Computed values

Calculations on orthorhombic W-Ru-Pt compound W2RuPt in #47 with MACE-MPA-0 (machine-learned potential) (remark: without LO-TO splitting) yield a highest phonon wavenumber at q = 0 (without LO–TO splitting) of 192 cm-1.
Calculations on trigonal hafnium platinum phosphide HfPt2P2 in #164 with PET-OMat-S (machine-learned potential) (remark: without LO-TO splitting) yield a highest phonon wavenumber at q = 0 (without LO–TO splitting) of 320 cm-1.
With MACE-MPA-0 (machine-learned potential), we obtain for trigonal HfCrCN in #156 (remark: not the ground state; without LO-TO splitting) a highest phonon wavenumber at q = 0 (without LO–TO splitting) of 538 cm-1.
With r²SCAN, we obtain for SrCuGa in P63/mmc (remark: without LO-TO splitting) a highest phonon wavenumber at q = 0 (without LO–TO splitting) of 176 cm-1.
Calculations on tetragonal Co-Au compound CoAu5 in #123 with MACE-MPA-0 (machine-learned potential) (remark: without LO-TO splitting) yield a highest phonon wavenumber at q = 0 (without LO–TO splitting) of 178 cm-1.
With GGA-PBEsol, we obtain for cubic cesium gold rhodium chloride Cs2AuRhCl6 in #225 (remark: without LO-TO splitting) a highest phonon wavenumber at q = 0 (without LO–TO splitting) of 291 cm-1.
Calculations on orthorhombic strontium lead hafnium oxide SrPb2Hf3O9 in #65 with MACE-MPA-0 (machine-learned potential) (remark: without LO-TO splitting) yield a highest phonon wavenumber at q = 0 (without LO–TO splitting) of 776 cm-1.
With SevenNet-0+D3(BJ) (machine-learned potential), we obtain for rhombohedral In6BSb7 in #146 (remark: without LO-TO splitting) a highest phonon wavenumber at q = 0 (without LO–TO splitting) of 480 cm-1.
With MACE-MPA-0 (machine-learned potential), we obtain for tetragonal iron germanide Fe5Ge7 in #107 (remark: without LO-TO splitting) a highest phonon wavenumber at q = 0 (without LO–TO splitting) of 276 cm-1.
With PET-OMat-S (machine-learned potential), we obtain for orthorhombic Ta-Co-Ti compound TaCo6Ti5 in #65 (remark: without LO-TO splitting) a highest phonon wavenumber at q = 0 (without LO–TO splitting) of 304 cm-1.
With r²SCAN, we obtain for tetragonal BaSrCu2S2F2 in #99 (remark: without LO-TO splitting) a highest phonon wavenumber at q = 0 (without LO–TO splitting) of 311 cm-1.
Calculations on rhombohedral tantalum tungsten oxide Ta3WO6 in #146 with PET-OMAD-S (machine-learned potential) (remark: without LO-TO splitting) yield a highest phonon wavenumber at q = 0 (without LO–TO splitting) of 634 cm-1.
Calculations on rhombohedral Fe-In compound Fe3In2 in #166 with MACE-MPA-0 (machine-learned potential) (remark: without LO-TO splitting) yield a highest phonon wavenumber at q = 0 (without LO–TO splitting) of 189 cm-1.
Calculations on rhombohedral magnesium silver platinum silicide MgAgPt3Si in #160 with PET-OMAD-S (machine-learned potential) (remark: without LO-TO splitting) yield a highest phonon wavenumber at q = 0 (without LO–TO splitting) of 365 cm-1.
With PET-MAD-S 1.6 (machine-learned potential), we obtain for orthorhombic Lu-Au-Cu compound Lu2AuCu in #26 (remark: without LO-TO splitting) a highest phonon wavenumber at q = 0 (without LO–TO splitting) of 153 cm-1.
With SevenNet-0 (machine-learned potential), we obtain for tetragonal zirconium tungsten oxide ZrWO4 in #141 (remark: without LO-TO splitting) a highest phonon wavenumber at q = 0 (without LO–TO splitting) of 526 cm-1.